{"formula": "Al(EtCp)I2 adsorbed on Al-terminated Ni2Al3(10-11)", "xc": "rev-vdW-DF2", "remark": "this method missed its lab check; an adsorbate's ring lies on the surface, and has nearly left its metal; some starts fell apart, so it may be short-lived", "adsorbate binding energy (negative = attractive) [eV]": -2.92, "formation energy relative to Al(s), CH₄(g), HI(g) and H₂(g) [eV]": 2.01}
{"formula": "polar orthorhombic ZrO₂ (space group Pca2_1) with 6.25% of the cations replaced by Al and 3.12% of the anions replaced by Cl", "case": "fully relaxed, single Zr₃₀Al₂O₆₂Cl₂ SQS", "xc": "PBEsol", "remark": "not checked against measurements; uncertain, as one strain is very soft", "K_VRH [GPa]": 176, "isotropic aggregate shear modulus, (GV + GR)/2 [GPa]": 88}
{"formula": "baddeleyite-type HfO₂", "case": "defect pair of Ca replacing Hf and Zr replacing Hf, charge -1, spin 1/2, about C1 symmetry, nucleus: Zr with 7 O at 1.95 to 2.30 Å, part of the defect, 3.83 Å from the atom with the most spin", "xc": "PBEsol on HSE06 geometries", "remark": "this charge is never the stable one; the isotropic part is numerically unsure by about 3 MHz; the isotropic part lacks core polarization", "⁹¹Zr isotropic hyperfine coupling constant [MHz]": 0.22}
{"formula": "AlH(CH₃)₂(ads) on Al₃Ti(110) (Al-term., 3.6 CH₃CH(CH₃)O/nm² preadsorbed)", "case": "1.4 nm² of surface per periodic cell", "xc": "rev-vdW-DF2", "remark": "the layer rearranges into a higher form than its reference, and a lower one may exist; an adsorbed state may be short-lived", "shortest H-Al distance (adsorbate H, surface Al) [Å]": 1.77, "max. Al-C bond length (adsorbate) [Å]": 1.99, "Al–H bond length in the adsorbate [Å]": 1.73}
{"formula": "adsorbed Al(CH₃)₂ on the Al/Cu-terminated (001) facet of the η2 phase of CuAl (lattice parameters a > c > b)", "xc": "rev-vdW-DF2", "remark": "this method missed its lab check", "formation energy referenced to solid Al and gas-phase CH₄ and H₂ [eV]": 0.48}
{"formula": "gas-phase dissociative ionization InCl₂(hfac) + e⁻ → InCl₂ + hfac⁺ (rearranged) + 2 e⁻", "case": "hfac: hexafluoroacetylacetonato", "xc": "B2GP-PLYP-D3(BJ)//ωB97X-D3(BJ)", "remark": "not checked against measurements", "thermodynamic threshold energy at 0 K [eV]": 13.92}
{"formula": "amorphous indium-zinc oxide (2:1 In:Zn)", "case": "Zn atom (bonded to 4 O; 3.53 Å from the defect) at an O vacancy holding one H (charge +1; as H on metal; the missing O was bonded to 3 In; nearest metals In at 1.7 Å, In at 2.0 Å, In at 3.3 Å, Zn at 3.5 Å and In at 3.6 Å)", "xc": "r2SCAN", "remark": "such values missed their lab check; a learned potential made the glass; includes a lasting rearrangement of the glass", "electric quadrupole interaction constant C_Q(⁶⁷Zn) [MHz]": 6.9, "quadrupolar asymmetry parameter ηQ": 0.69}
{"formula": "wurtzite-phase ZnO(101̄0) carrying 3.0 terminal OH/nm², 3.0 bridging OH/nm² and 3.0 H₂O/nm²", "case": "reaction O-H* + SiH(NMe2)3 → O-SiH(NMe2)2* + HNMe2 (first ligand exchange), cell cross-section 1.34 nm² parallel to the surface", "xc": "rev-vdW-DF2//r2SCAN+rVV10", "remark": "r2SCAN+rVV10 missed its lab check on barriers; a higher saddle may lie on the way; a lower path may exist; the by-product is still bonded", "Eb,rev referenced to the adsorbed products [eV]": 0.21}
{"formula": "amorphous-phase Ga₂O₃", "case": "O atom (of a hydroxyl; neighbours Ga at 1.96 Å (which has 5 O), Ga at 1.97 Å (6 O), Ga at 2.33 Å (5 O); H at 0.966 Å; 0.97 Å from the defect) at interstitial H (charge -1; as a hydroxyl; nearest metals Ga at 2.5 Å, Ga at 2.6 Å, Ga at 2.9 Å, Ga at 3.2 Å and Ga at 3.2 Å)", "xc": "HSE06 on r2SCAN geometries", "remark": "such values missed their lab check; a learned potential made the glass; it may ionize in a larger cell; metals trap two of the electrons", "electric quadrupole coupling constant C_Q of the O-17 nucleus [MHz]": -7.05, "quadrupolar asymmetry parameter ηQ": 0.69}
{"formula": "AlP (F-43m) with 6.25% of the Al atoms replaced by Zn (1.5×10²¹ cm⁻³)", "case": "periodically repeated neutral dopants, lattice constants fixed at the undoped r2SCAN values, no SOC", "xc": "r2SCAN", "remark": "the same calculation in HSE06 missed its lab check", "hole optical mass [m_0]": 0.665, "intraband plasma frequency [eV]": 1.78}
{"formula": "hydroxylated monoclinic ZrO2(-111), with 4.5 bridging OH per nm²", "case": "C atom (in C12H10Co2O6; bonded to 3 C and Co) of reacted dicobalt hexacarbonyl tert-butylacetylene (rearranged), coverage 0.75 per nm²", "xc": "r2SCAN ΔSCF on r2SCAN+rVV10 geometries", "remark": "its lab check passed, but had no case like this; other products may be lower", "C 1s BE (vs. E_vac of the adsorbate-free surface, one-point calibration to experiment) [eV]": 289.82}
{"formula": "cubic Y₂O₃", "sg": "Ia3̄, No. 206", "case": "Cu replacing Y, charge -1, spin 1/2, on the Y site with 6 O at a mean 2.28 Å, about C1 symmetry, nucleus: Y with 6 O at 2.24 to 2.37 Å, 3.33 Å from the atom with the most spin", "xc": "r2SCAN on HSE06 geometries", "remark": "hardly checked against measurements for such a metal; the isotropic part lacks core polarization", "isotropic part of the ⁸⁹Y hyperfine tensor [MHz]": 1.50, "A_dip(⁸⁹Y) (A∥ = A_iso + 2A_dip) [MHz]": -0.25}
{"formula": "a-Si₃N₄ with 4.3 NH₂ sites/nm² and 4.3 NH sites/nm²", "case": "gain peak (mostly the antisymmetric N-H stretch of hydrogen-bonded NH2 bonded to Si) in the infrared difference spectrum (after less before, reacting groups only, field normal to the surface, 20 cm-1 line width) of the step N-H* + HfCl4 → N-HfCl3* + HCl, cell covering 1.2 square nanometres", "xc": "r2SCAN+rVV10", "remark": "not checked against measurements; one small patch, and a learned potential made the glass; the product may have lower forms", "per-cell gain in infrared absorption intensity, given as that of one equally tall line [km/mol]": 6.5}
{"formula": "orthorhombic Ge2 Pt3", "sg": "Cmcm, No. 63", "xc": "HSE06", "remark": "not checked against measurements; the lattice has imaginary phonons at 295 K in one or more functionals", "(ρ₀λ)_a, constant mean free path [×10⁻¹⁶ Ω m²]": 9.08, "product of bulk resistivity and electron mean free path for current along b, with constant mean free path [×10⁻¹⁶ Ω m²]": 16.4, "ρλ along the c axis at constant λ [×10⁻¹⁶ Ω m²]": 16.7, "direction-averaged ρ₀λ product (constant mean free path approximation) [×10⁻¹⁶ Ω m²]": 13.0}
{"formula": "Hf₀.₅Zr₀.₅O₂ (polar orthorhombic, No. 29) doped with Sc and W on 6.25% and 3.12% of the cation sites respectively", "case": "unstressed, one Zr₁₅Hf₁₄Sc₂WO₆₄ SQS, uniform polarization inversion, SA-type oxygen displacement across the cation planes, Pbcm structure on the path", "xc": "r2SCAN", "remark": "not checked against measurements", "energy barrier for polarization reversal [meV per formula unit]": 161.1, "energy of the switched state relative to the initial state, with the dopant sites unchanged [meV per formula unit]": 2.6, "spontaneous polarisation along c, taken as half the switched charge [μC cm⁻²]": 69.6}
{"formula": "monolayer MoS2, with one top S in 16 missing", "case": "reaction H2 → H* + H* (dissociative adsorption), calculated in a cell of 1.40 square nanometers", "xc": "HSE06-D3(BJ)//r2SCAN+rVV10", "remark": "a much lower form of the product may exist; a structure isn't fully relaxed; its k-points omit Γ, so the gap may be too wide", "calculated post-reaction bandgap of the thin slab with surface states included and any volatile product desorbed [eV]": 1.32, "slab HOMO energy vs. vacuum after reaction (any gas-phase product removed) [eV]": -5.28, "E_LUMO of the reacted slab vs. vacuum (any gas-phase product removed) [eV]": -3.96}
{"formula": "the aqueous cleavage of the Si-C bond of Si(OH)3-C2H5 (a cluster model of a low-k film, as made or after a plasma) by HF2⁻", "case": "3 further explicit waters, etchant at 1 mol/L, associative path", "xc": "DLPNO-CCSD(T)/CBS//B3LYP-D4 plus ωB97M-V/SMD solvation", "remark": "this method missed its lab check", "ΔG(separated reactants → reactant complex) at 25 °C [kJ/mol]": 11.4, "Gibbs free energy of the first transition state (Si-F bond formation) relative to the separated reactants at 25 °C [kJ/mol]": 67.4, "ΔG(INT) vs. separated reactants (adduct, 25 °C) [kJ/mol]": 49.0, "free energy of the second transition state (Si–C bond breaking and hydrogen transfer) relative to the isolated reactants at 25 °C [kJ/mol]": 162.5, "ΔG of the product complex vs. separated reactants (25 °C) [kJ/mol]": -101.5}
{"formula": "P impurity at the bcc W Σ9 (114)[11̄0] symmetric tilt GB", "case": "interstitial site, solute coverage 1.17 atoms/nm²", "xc": "PBEsol + Landauer transport", "remark": "the same calculation in r2SCAN missed its lab check on pure metals' clean boundaries; may not be converged", "impurity-induced excess boundary resistance (resistance × area) [fΩ m²]": 0.090, "area-normalized resistance [fΩ m²]": 1.32, "electron reflection coefficient R (mean) [%]": 55.7, "Landauer conductance per unit cross-sectional area [×10¹⁵ S/m²]": 0.4225}
{"formula": "Ni-site Mn in the Σ5 (210)/[001] symmetric tilt GB of NiAl with the CsCl structure", "case": "areal solute density 2.73 atoms/nm²", "xc": "PBEsol + Landauer transport", "remark": "the same calculation in r2SCAN missed its lab check on pure metals' clean boundaries; what a magnetic solute adds depends strongly on the functional; may not be converged", "impurity-induced excess boundary resistance (resistance × area) [fΩ m²]": 0.276, "area-normalized resistance [fΩ m²]": 1.06, "electron reflection coefficient R (mean) [%]": 52.0, "Landauer conductance per unit cross-sectional area [×10¹⁵ S/m²]": 0.4910}
{"formula": "amorphous indium gallium zinc oxide with an atomic ratio of In:Ga:Zn = 1:3:6", "case": "Ga atom (bonded to 4 O; 2.83 Å from the defect) at an O vacancy (charge 0; the missing O was bonded to 1 Ga and 2 Zn; nearest metals Zn at 1.3 Å, Ga at 1.6 Å, Ga at 2.8 Å, Zn at 2.9 Å and Zn at 3.4 Å)", "xc": "r2SCAN", "remark": "such values missed their lab check; a learned potential made the glass", "NQCC C_Q for Ga-71 [MHz]": 11.2, "quadrupolar asymmetry parameter ηQ": 0.51}
{"formula": "amorphous In-Ga-Zn oxide (In:Ga:Zn = 2:3:1)", "case": "Zn atom (bonded to 4 O; 3.24 Å from the defect) at an O vacancy (charge +2; the missing O was bonded to 2 Ga and 1 Zn; nearest metals Zn at 2.2 Å, In at 2.5 Å, Ga at 2.7 Å, Ga at 3.0 Å and Zn at 3.2 Å)", "xc": "LAK on r2SCAN geometries", "remark": "such values missed their lab check; a learned potential made the glass", "electric quadrupole interaction constant C_Q(⁶⁷Zn) [MHz]": -25.3}
{"formula": "gaseous TeMePh", "case": "name: methyl(phenyl)tellurium", "xc": "ωB97M-V without VV10//ωB97X-D3(BJ)", "remark": "not checked against measurements", "isotropic static electronic polarizability [Å^3]": 18.9}
{"formula": "amorphous indium gallium zinc oxide with an atomic ratio of In:Ga:Zn = 4:1:1", "case": "O atom (bonded to 3 In and 1 Zn; to 2 In and 1 Zn without the defect; 3.71 Å from the defect) at an O vacancy with one H 3.6 Å away (charge -1; as H on metal; the missing O was bonded to 2 In, 1 Ga and 1 Zn; the metals nearest to the vacant site are Zn at 1.8 Å, In at 1.8 Å, Zn at 2.5 Å, In at 2.7 Å and In at 3.5 Å)", "xc": "LAK on r2SCAN geometries", "remark": "such values missed their lab check; a learned potential made the glass; it may ionize in a larger cell; metals trap two of the electrons, and in HSE06 such forms are almost never as stable as charge +1", "electric quadrupole coupling constant C_Q of the O-17 nucleus [MHz]": -3.04}
{"formula": "isolated Rh atom on 2×1-reconstructed Si(100) with each dimer atom capped by one H", "xc": "HSE06//r2SCAN+rVV10", "remark": "the same calculation in r2SCAN+rVV10 missed its lab check on barriers; the adatom is metastable, as it's lower once it enters or rearranges the surface; it may sink or react before it hops; it lies within the top layers, so is no ordinary adatom", "hopping diffusion barrier E_hop along the lowest-barrier direction [eV]": 0.567, "hopping diffusion barrier E_hop along the next-easiest direction after the easiest [eV]": 1.108}
{"formula": "cubic As1 Ga1", "sg": "F4̄3m, No. 216", "case": "As-site Sb at a perfect (undissociated) screw dislocation, Burgers vector 1/2⟨110⟩, line along ⟨110⟩, core structure: glide set, reconstructed with a double period, one defect per 16.0 Å of line", "xc": "HSE06 on r2SCAN geometries", "remark": "not checked against measurements", "most stable charge state at the dislocation core with the Fermi level at mid-gap [e]": 0.00, "equilibrium charge state q in the bulk for EF = E_VBM + Eg/2 [e]": 0.00, "0/-1 charge-state transition energy at the dislocation core, referenced to the bulk valence band edge [eV]": 1.11}
{"formula": "4H-SiC", "case": "Ru in an interstitial position, M_tot = 1 μ_B at q = +1, M_tot = 0 μ_B at q = 0, metastable state at q = +1", "xc": "HISS + one-dimensional multiphonon theory with HSE06 coupling", "remark": "one charge is never the lowest (negative U); from an extrapolated curve; other routes probably dominate; depends on where the coupling is taken; such values missed their lab check badly, and real capture can be far faster", "σp (direct multiphonon, 300 K, q = 0) [cm²]": 1e-22}
{"formula": "amorphous indium-gallium oxide (2:1 In:Ga)", "case": "hydroxyl's O at interstitial H (charge +1)", "xc": "r2SCAN", "remark": "such values missed their lab check; a learned potential made the glass; some sites include a lasting rearrangement of the glass", "mean magnitude of the ¹⁷O quadrupolar coupling constant C_Q over 33 sites [MHz]": 5.23, "smallest absolute ¹⁷O quadrupole coupling constant C_Q among 33 sites [MHz]": 2.96, "unsigned ¹⁷O QCC (C_Q), max. over 33 sites [MHz]": 7.89, "1σ width of the distribution of oxygen-17 quadrupolar coupling (C_Q) magnitudes over 33 sites [MHz]": 1.25, "average absolute quadrupolar coupling constant C_Q of O-17, 7 sites bonded to 2 In [MHz]": 6.50, "unsigned ¹⁷O QCC (C_Q), avg. of the 4 O(2 In, 1 Ga) sites [MHz]": 5.77}
{"formula": "Ru", "sg": "P6₃/mmc, No. 194", "case": "ordered alloy formed by replacing 1 out of every 16 Ru atoms with W, neutral Ru₁₅W supercell, space group P6̄m2, uniaxial tension along [0001], all other stress components relaxed", "xc": "r2SCAN", "strain energy at 14.1% tensile strain [meV atom⁻¹]": 349.9, "strain energy at 14.4% tensile strain [meV atom⁻¹]": 360.5, "strain energy at 15% tensile strain [meV atom⁻¹]": 381.5}
{"formula": "RhAl", "sg": "Pm-3m", "case": "Ag on Rh's site", "xc": "PBEsol on r2SCAN geometries", "remark": "not checked against measurements", "solution energy of Ag relative to bulk Ag and bulk Rh [eV]": 2.66}
{"formula": "a CuInP2S6-type monolayer of CuSbP2S6", "case": "in a form that is antipolar, with alternate rows of cells reversed, on the polar form's lattice", "xc": "r2SCAN", "remark": "not checked against measurements", "ΔE relative to the polar state [meV per 10-atom cell]": -0.6}
{"formula": "HfO₂ (polar orthorhombic, No. 29) doped with Y and Ta on 6.25% and 6.25% of the cation sites respectively", "case": "uniform switching with polar-spacer interchange, (001) film, ε_biax = +2%, one quasirandom Hf₂₈Y₂Ta₂O₆₄ cell", "xc": "PBEsol", "remark": "the same calculation in r2SCAN+rVV10 missed its lab check; real films switch at far lower fields", "intrinsic coercive field from the maximum slope of the switching path, forward [MV/cm]": 23.2, "intrinsic coercive field for backward switching, from the steepest slope of the energy path [MV/cm]": 26.7}
{"formula": "the reaction HCOOH* → CHOH* + O* on Mo(321) precovered with 5.4 I per nm²", "case": "1.11 nm² cell", "xc": "r2SCAN+rVV10//rev-vdW-DF2", "remark": "not checked against measurements; the layer rearranges into a higher form than its reference, and a lower one may exist", "reaction energy with each species adsorbed separately [eV]": -1.01}